DFT results

arsenopyrite-type rhodium diphosphide / evGW0@r2SCAN / calculated bandgap energy 0.96 eV [observed: optical gap = 1.0 eV (300 K, direct, approximate)]
ScPd₂Cu in P4/mmm, No. 123, point defect Co_Cu, 1 in 8 / r²SCAN / length of lattice vector a 3.988 Å / unit cell dimension c 3.741 Å / avg. dopant–NN distance (12 neighbors) 2.742 Å / relative change in mean atomic volume -0.439 %